amorphous InGaO_x (In/Ga = 3/1), O atom (bonded to 4 In; 2.14 Å from the defect) at interstitial H (charge -1; as H on metal; nearest metals Ga at 1.5 Å, In at 2.3 Å, In at 2.5 Å, In at 3.3 Å and Ga at 3.4 Å) by r2SCAN (remark: not checked against measurements; a learned potential made the glass; usually not the lowest form at this charge; includes a lasting rearrangement of the glass; without the cell's charged background, about 0.2 eV higher per unit of positive charge; with the core hole its sign may differ) -> initial-state ΔBE(O 1s) vs. the O mean in the defect-free film -0.01 eV, initial-state O 1s core-level binding energy shift relative to the same atom in the defect-free structure 0.01 eV
non-crystalline InGaZnO4, O atom (bonded to 2 In and 1 Ga; 2.79 Å from the defect) at an O vacancy holding one H (charge +1; as H on metal; the missing O was bonded to 1 In, 1 Ga and 1 Zn; nearest metals In at 1.9 Å, Ga at 2.3 Å, Zn at 2.4 Å, In at 2.8 Å and In at 3.4 Å) by r2SCAN (remark: not checked against measurements; a learned potential made the glass; without the cell's charged background, about 0.2 eV higher per unit of positive charge; with the core hole its sign may differ) -> initial-state ΔBE(O 1s) vs. the O mean in the defect-free film 0.34 eV, initial-state O 1s core-level binding energy shift relative to the same atom in the defect-free structure 0.47 eV
amorphous GaZnO_x (Ga/Zn = 5/1), O atom (bonded to 3 Ga; 3.29 Å from the defect) at an O vacancy holding one H (charge -1; as H on metal; the missing O was bonded to 2 Ga and 2 Zn; nearest metals Ga at 1.4 Å, Ga at 1.7 Å, Ga at 2.1 Å, Ga at 3.0 Å and Ga at 3.6 Å) by r2SCAN (remark: not checked against measurements; a learned potential made the glass; metals trap two of the electrons, and in HSE06 such forms are almost never as stable as charge +1; without the cell's charged background, about 0.2 eV higher per unit of positive charge; with the core hole its sign may differ) -> initial-state ΔBE(O 1s) vs. the O mean in the defect-free film 0.50 eV, initial-state O 1s core-level binding energy shift relative to the same atom in the defect-free structure 0.33 eV
amorphous InZnO_x (In/Zn = 2/1), O atom (bonded to 2 In and 2 Zn; 2.62 Å from the defect) at interstitial H (charge -1; as H on metal; nearest metals In at 1.9 Å, In at 1.9 Å, In at 3.0 Å, In at 3.1 Å and In at 3.4 Å) by r2SCAN (remark: not checked against measurements; a learned potential made the glass; the structure isn't a minimum in HSE06; usually not the lowest form at this charge; without the cell's charged background, about 0.2 eV higher per unit of positive charge; with the core hole its sign may differ) -> initial-state ΔBE(O 1s) vs. the O mean in the defect-free film 0.06 eV, initial-state O 1s core-level binding energy shift relative to the same atom in the defect-free structure -0.26 eV
amorphous multicomponent oxide with In, Ga and Zn cations in a mole ratio of 3:1:2, O atom (of a hydroxyl; neighbours Ga at 1.91 Å (which has 5 O), Zn at 2.02 Å (4 O); H at 0.989 Å; 0.99 Å from the defect) at interstitial H (charge -1; as a hydroxyl; nearest metals Zn at 2.3 Å, Ga at 2.4 Å, Zn at 2.7 Å, In at 2.8 Å and Ga at 2.8 Å) by r2SCAN (remark: not checked against measurements; a learned potential made the glass; it may ionize in a larger cell; metals trap two of the electrons, and in HSE06 such forms are almost never as stable as charge +1; includes a lasting rearrangement of the glass; without the cell's charged background, about 0.2 eV higher per unit of positive charge; with the core hole its sign may differ) -> initial-state ΔBE(O 1s) vs. the O mean in the defect-free film 0.41 eV, initial-state O 1s core-level binding energy shift relative to the same atom in the defect-free structure 0.79 eV
amorphous multicomponent oxide with In, Ga and Zn cations in a mole ratio of 2:1:1, O atom (bonded to 3 In and 1 Zn; 3.35 Å from the defect) at an O vacancy holding one H (charge +1; as H on metal; the missing O was bonded to 2 In and 1 Ga; nearest metals In at 2.1 Å, In at 2.1 Å, Ga at 2.8 Å, Zn at 3.7 Å and Ga at 3.9 Å) by r2SCAN (remark: not checked against measurements; a learned potential made the glass; includes a lasting rearrangement of the glass; without the cell's charged background, about 0.2 eV higher per unit of positive charge; with the core hole its sign may differ) -> initial-state ΔBE(O 1s) vs. the O mean in the defect-free film 0.36 eV, initial-state O 1s core-level binding energy shift relative to the same atom in the defect-free structure 0.09 eV
amorphous multicomponent oxide with In, Ga and Zn cations in a mole ratio of 1:1:4, O atom (bonded to 2 In, 1 Ga and 1 Zn; 2.72 Å from the defect) at an O vacancy (charge +2; the missing O was bonded to 1 In, 1 Ga and 1 Zn; nearest metals In at 2.3 Å, Zn at 2.5 Å, Ga at 2.7 Å, In at 3.4 Å and In at 3.5 Å) by r2SCAN (remark: not checked against measurements; a learned potential made the glass; without the cell's charged background, about 0.2 eV higher per unit of positive charge; with the core hole its sign may differ) -> initial-state ΔBE(O 1s) vs. the O mean in the defect-free film 0.33 eV, initial-state O 1s core-level binding energy shift relative to the same atom in the defect-free structure -0.16 eV
amorphous In-Ga-Zn oxide (In:Ga:Zn = 2:3:1), O atom (bonded to 2 In and 1 Ga; 3.16 Å from the defect) at an O vacancy holding one H (charge -1; as H on metal; the missing O was bonded to 1 In and 2 Ga; nearest metals Ga at 2.0 Å, In at 2.1 Å, Ga at 2.2 Å, Ga at 2.6 Å and Ga at 3.4 Å) by r2SCAN (remark: not checked against measurements; a learned potential made the glass; it may ionize in a larger cell; metals trap two of the electrons, and in HSE06 such forms are almost never as stable as charge +1; without the cell's charged background, about 0.2 eV higher per unit of positive charge; with the core hole its sign may differ) -> initial-state ΔBE(O 1s) vs. the O mean in the defect-free film -0.15 eV, initial-state O 1s core-level binding energy shift relative to the same atom in the defect-free structure -0.15 eV